reaction cyclo[CH2CHCHCHCHCH]* → C6H6* + H* on Si-terminated TiSi(210) (axes b < c < a)
functional: optB88-vdW//rev-vdW-DF2
remark: the same calculation in rev-vdW-DF2 missed its lab check
activation barrier from the adsorbed reactant: 0.39 eV

the gas-phase dissociative electron attachment e⁻ + FeF2(CO)2 → FeF(CO)2 + F⁻
functional: B2GP-PLYP-D3(BJ)//ωB97X-D3(BJ)
remark: not checked against measurements; a ground state's spin is unsure; spin-contaminated
thermochemical threshold energy at 0 K: 1.41 eV

GaAl₇N₈ in Cm, W replacing Ga (W_Ga), alloy with ordered site occupancies
functional: r2SCAN with HSE06 band edges
remark: spin-orbit coupling matters here, and is left out; less sure for a partly filled d or f shell; a charge may not be stable; the host's gap may be too narrow
transition level above valence band (-1/-2): 5.02 eV
transition level below conduction band (-1/-2): 0.21 eV

hexagonal wurtzite Zn₀.₆₇Mg₀.₃₃O with 4.17% oxygen deficiency in the form of uncompensated vacancies, no applied stress, one SQS realization with cell contents Zn₃₂Mg₁₆O₄₆
functional: DFT-HSE06
remark: not checked against measurements
lattice constant a: 3.240 Å
lattice constant c: 5.146 Å

corundum (Al₂O₃), P replacing Al (P_Al), orientationally averaged, 1×10²⁰ cm⁻³ defects in the -2 charge state, P displaced from the lattice site on relaxation, without phonon–carrier scattering
functional: PBEsol (partly with r2SCAN force constants) + T-matrix and Boltzmann transport
remark: the same calculation in r2SCAN missed its lab check on dopants that give free carriers; the defect's scattering is probably a little low
lattice thermal conductivity at 300 K (with only the defect's force-constant change): 25.7 W/(m K)

isolated neutral H–Cu diatomic system, lowest state found, E(AB) − E(A) − E(B)
functional: scalar-relativistic Hartree-Fock
remark: not checked against measurements
interaction energy (0.6 Å apart): 30.99 eV
interaction energy (0.7 Å apart): 17.45 eV
interaction energy (0.8 Å apart): 9.834 eV
interaction energy (0.9 Å apart): 5.299 eV
interaction energy (1 Å apart): 2.528 eV
interaction energy (1.1 Å apart): 0.826 eV

the gas-phase ion-pair formation e⁻ + ReO2F → ReO2⁺ + F⁻ + e⁻
functional: B2GP-PLYP-D3(BJ)//ωB97X-D3(BJ)
remark: not checked against measurements; a ground state's spin is unsure
thermochemical threshold energy at 0 K: 11.75 eV

surface reaction HCOOH_ads → HCOO_ads + H_ads on Rh(111) with 4.0 × 10¹⁴ cm⁻² of preadsorbed CH₃C, slab area 1.01 × 10⁻¹⁴ cm² per cell
functional: rev-vdW-DF2
remark: not checked against measurements
reaction energy (each species adsorbed separately): -0.65 eV

bare a-InGaZnO₄, Si atom (bonded to 4 O, and to O of the surface) of intact adsorbed Si(OEt)4, adsorption density 0.86 nm⁻²
functional: PBEsol ΔSCF on r2SCAN+rVV10 geometries
remark: not checked against measurements; one small patch, and a learned potential made the glass; at best metastable, as a reacted form is lower
core-level Si 2p3/2 binding-energy shift (relative to Si bonded to 4 O in gaseous Si(OEt)4): 0.57 eV

scission of surface-bound TiH(NH)F into surface-bound TiHF and NH on the N/Ti termination of TiN(100)
functional: r2SCAN+rVV10//rev-vdW-DF2
remark: this method puts whole depositions too far uphill
reaction energy (each species adsorbed separately): 2.12 eV

TaNCl adsorbed on N-terminated ε-TaN(10-11)
functional: optB88-vdW//rev-vdW-DF2
remark: the same calculation in rev-vdW-DF2 missed its lab check
formation energy (against Ta(s), HCl(g), NH3(g) and H2(g)): -3.25 eV

atomic I adsorbed on Al-terminated θ-CuAl2(001)
functional: optB88-vdW//rev-vdW-DF2
remark: the same calculation in rev-vdW-DF2 missed its lab check
adsorption energy (negative if bound): -2.83 eV
formation energy (against HI(g) and H2(g)): -1.75 eV

oxygen vacancy (V_O) close to the interface between amorphous Al₂O₃ and amorphous InGaZn₄O₇, at a depth of 3.0 Å in amorphous Al₂O₃ from interface 1, 3-fold coordinated by Al
functional: DFT-HSE06
remark: one site in one model; one charge is only metastable; includes a wider rearrangement of the stack; not converged with the cell's size; this method missed its lab check
transition level above valence band of amorphous InGaZn4O7 (+1/0): 2.57 eV
transition level below conduction band of amorphous InGaZn4O7 (+1/0): -0.10 eV
transition level above valence band of amorphous Al2O3 (+1/0): 2.59 eV
transition level below conduction band of amorphous Al2O3 (+1/0): 2.85 eV

amorphous InZnO_x (In/Zn = 1/3), O atom (bonded to 3 Zn; 3.81 Å from the defect) at interstitial H (charge -1; as H on metal; nearest metals Zn at 1.7 Å, In at 1.9 Å, Zn at 2.6 Å, Zn at 2.8 Å and Zn at 3.2 Å)
functional: HSE06 on r2SCAN geometries
remark: such values missed their lab check; a learned potential made the glass; usually not the lowest form at this charge
quadrupole coupling C_Q of ¹⁷O: -2.64 MHz

the aqueous cleavage of the Si-N bond of SiH3-NHSiH3 (a cluster model of hydrogen-rich nitride or polysilazane) by acid hydrolysis with H3O⁺, 3 further explicit waters, etchant at 1 mol/L, associative path
functional: DLPNO-CCSD(T)/CBS//B3LYP-D4 plus ωB97M-V/SMD solvation
remark: this method missed its lab check; the change with temperature is unreliable; rough, as its top isn't a saddle; ωB97M-V's Si-N barriers are far below those from measured etch rates
log10 of the Eyring rate per bond in s⁻¹ (80 °C, 1 mol/L of etchant): 6.3
log10 of the Eyring rate per bond in s⁻¹ (160 °C, 1 mol/L of etchant): 6.2

NbP in I41md
functional: DFT-r2SCAN
remark: not checked against measurements
bulk ballistic conductance per area at 300 K (along [110]): 0.0661 ×10¹⁵ S/m²